Computed values

compound; system; functional; remark; result
unmodified GaN (101̄0) surface; ordered monolayer of the phosphonic acid C18H39O3P (R-PO(OH)2 → RPO3H* + H*, R = octadecyl, H* on a surface anion), 4.06 molecules per nm², 2 per cell; BEEF-vdW on rev-vdW-DF2 geometries; "this kind of calculation missed its lab check; such changes were mostly too negative; protons moved, so the layer isn't quite the equation's product"; coating-induced vacuum level shift without band bending 0.45 eV
a-SiO₂ with 1.4 free OH/nm²; one impact of a neutral 25 eV H atom, incident along the normal, on a line that passes 0.34 Å from O 0.6 Å below the top and 1.46 Å from Si 1.2 Å below the top, slab at 0 K; r2SCAN molecular dynamics; "one trajectory, not a mean; a learned potential made the glass"; "closest-approach distance r_min of the projectile to any hydrogen atom 1.03 Å; closest-approach distance r_min of the projectile to any oxygen atom 0.57 Å; closest-approach distance r_min of the projectile to any silicon atom 0.85 Å; largest kinetic energy acquired by a recoiling O atom of the target 2.47 eV; largest kinetic energy acquired by a recoiling Si atom of the target 1.14 eV; largest kinetic energy acquired by a recoiling H atom of the target 0.08 eV"
amorphous indium-gallium oxide (1:5 In:Ga); "Ga atom (bonded to 4 O; 2.31 Å from the defect) at interstitial H (charge +1; as a hydroxyl; nearest metals Ga at 2.3 Å, In at 2.4 Å, Ga at 2.5 Å, In at 2.7 Å and Ga at 2.8 Å)"; r2SCAN; "not checked against measurements; a learned potential made the glass; without the cell's charged background, about 0.2 eV higher per unit of positive charge; with the core hole its sign may differ"; "Ga 1s XPS binding energy shift (initial-state approximation) referenced to the mean of all Ga sites in the defect-free film 0.30 eV; Ga 1s BE shift (initial state only, same atom, defective minus pristine) 0.38 eV"
otherwise H-saturated Si(110) surface; gain peak (mostly the umbrella of CH3 bonded to Si) in the infrared difference spectrum (after less before, reacting groups only, field normal to the surface, 20 cm-1 line width) of the step SiH3CH3(g) → SiH2CH3* + H* (at two bonded surface atoms (bare Ge and bare Ge)), 1.3 nm² cell; r2SCAN+rVV10; the product may have lower forms; harm. freq. 1266 1/cm
copper at the (001) twist boundary (Σ5) of fcc aluminum; substituting for Al, 2.51 solute atoms per nm²; PBEsol + Landauer transport; "the same calculation in r2SCAN missed its lab check on pure metals' clean boundaries; the solute changed the boundary's structure; may not be converged"; "RA_doped − RA_clean 0.009 fΩ m²; area-normalized resistance 0.232 fΩ m²; mean reflection coefficient for electrons 26.3 %; Landauer conductance per unit area 1.136 ×10¹⁵ S/m²"
the reaction MoH2Cp2* → MoHCp2* + H* on Si-terminated tetragonal MoSi2(112) precovered with 3.0 (Cp) per nm²; 1.65 nm² cell; rev-vdW-DF2; the search may have missed a lower arrangement of the layer; "Mo-H separation at the saddle point for the dissociating bond 2.52 Å; magnitude of the TS imaginary frequency with the slab atoms held fixed 808 1/cm; Bader charge on the adsorbate in the transition state (net) -0.12 e; ZPE correction to the forward barrier -0.05 eV"
clean TiN(100) slab; "surface Ti atom (bonded to 5 N, and to Cl of the adsorbate; level with the adsorbate-free surface's top heavy atom; one of 4 alike) beside intact adsorbed GeCl4, coverage 0.86 per nm²"; RPBE ΔSCF on r2SCAN+rVV10 geometries; "its lab check passed, but had no case like this; partly dissociated, with a bond stretched by over 18%; its calibration, in a metal, may not carry over"; Ti 2p3/2 core-level binding energy relative to EF (calibrated against one experimental peak) 454.99 eV
vacuum-separated HfO₂ (100) slab containing 6 cation planes and constructed from the antipolar orthorhombic structure (space group Pbca); indexed on a 10.0 × 5.2 × 5.0 Å cell, with 1 × (O replaced by 2 Cl) on each face per 26 Å² cell; LDA on r2SCAN+rVV10 geometries; "not checked against measurements; the bare film is only metastable"; reaction energy ΔEr of the pristine film with HCl, releasing H₂O, per O replaced by 2 Cl (negative if favourable) -1.711 eV
Ir(111), with a quarter layer of O in fcc hollows (2×2); "band of the C-C stretch of CH bonded to two C and Ru (the lower in wavenumber of 2 such; 2 modes per cell) at the reacting site after the step RuCp2 → C10H9Ru* + H* (RuCp2 dissociates at a C-H bond of a ring), 1.0 nm² cell"; rev-vdW-DF2; "such values missed their lab check in r2SCAN+rVV10; the product may have lower forms"; intensity-weighted band centre (harmonic) 1109 1/cm
monoclinic ZrO₂; complex formed by Ti on the Zr site and N on the O site (TiZr–NO), charge 0, spin 1/2, on the O site with 3 Zr at a mean 2.09 Å, about C1 symmetry, nucleus: O with 1 Ti at 1.86 Å and 2 Zr at 2.15 to 2.22 Å, 2.66 Å from the atom with the most spin; r2SCAN on HSE06 geometries; this charge is never the stable one; "¹⁷O quadrupolar coupling constant CQ -1.24 MHz; spin-up minus spin-down electron count in the atom's Voronoi cell 0.063 electrons"
Ru(0001), with a quarter layer of O in hcp hollows (2×2); band of the Mo-O stretch of O bonded to Mo and Ru (one mode per cell) at the reacting site after the step MoO2Cl2 → MoO2Cl* + Cl*, 1.0 nm² cell; PBEsol; the product may have lower forms; average length of the stretching bonds 1.776 Å
SiHCl₂ on Si-terminated C54 TiSi₂(111) with 5.9 preadsorbed I atoms per nm²; 1.36 nm² cell; r2SCAN+rVV10//rev-vdW-DF2; "the same calculation in rev-vdW-DF2 missed its lab check on clean surfaces; the surface itself rearranges; an adsorbed state may be short-lived; the layer has a lower arrangement that the search missed"; "formation energy w.r.t. HCl(g) + SiH₄(g) + H₂(g) -1.58 eV; E_ads − E_ads(clean surface), positive if weaker 0.72 eV"
ZB GaAs; complex formed by Se on the As site and N on the As site (SeAs–NAs), charge 0, spin 1/2, about Cs symmetry, nucleus: Se with 4 Ga at 2.53 to 2.70 Å, part of the defect, 2.7 Å from the atom with the most spin; HSE06; "this charge is never the stable one; the cell is far too small for this state; rough, as it's sensitive to the k-mesh; the isotropic part lacks core polarization; in a test radical the isotropic part was over 25% off the all-electron value"; "smallest-magnitude principal value of the ⁷⁷Se hyperfine tensor 60.4 MHz; principal ⁷⁷Se hyperfine coupling constant (second largest in magnitude) 63.6 MHz; largest-magnitude principal Se-77 HFCC 78.8 MHz"
amorphous ZrO₂ film on amorphous Al₂O₃; "Zr atom (bonded to 6 O at 2.02 to 2.27 Å; 4.2 Å from the defect's centre; 4.9 Å into the amorphous ZrO2 from the interface) at interstitial H (charge +1; 2.4 Å into the amorphous ZrO2 from the interface) in a stack"; HSE06 ΔSCF; "atoms' shifts narrowly missed their lab check; one small model of the interface"; Zr 3d BE shift (reference: mean peak position inside the amorphous ZrO₂, defect absent) 0.13 eV
amorphous In-Zn oxide (In:Zn = 1:5); Zn atom (bonded to 4 O at 1.93 to 2.08 Å), defect-free, quenched sample 6; r2SCAN with semicore states; "such values missed their lab check; a learned potential made the glass"; ⁶⁷Zn NMR quadrupolar coupling parameter C_Q 32.3 MHz
amorphous gallium-zinc oxide (1:1 Ga:Zn); "O atom (bonded to 2 Ga and 1 Zn; 3.69 Å from the defect) at an O vacancy (charge +2; the missing O was bonded to 2 Ga and 1 Zn; nearest metals Ga at 2.0 Å, Ga at 2.1 Å, Zn at 2.1 Å, Ga at 2.2 Å and Ga at 3.2 Å)"; r2SCAN; "such values missed their lab check; a learned potential made the glass; includes a lasting rearrangement of the glass"; "C_Q (e²qQ/h) of ¹⁷O 5.97 MHz; quadrupole asymmetry parameter η 0.35"